Computed values

- In2 Mg1 Sc3, (10-10) film, about 9 Å thick ({211} on the underlying cubic axes), with Ga for the outermost In: r2SCAN meta-GGA work function 3.5 eV
- Cr1 Ir2(001) surface (space group Cmcm), 10.6 Å film: HSE12 work function 5.2 eV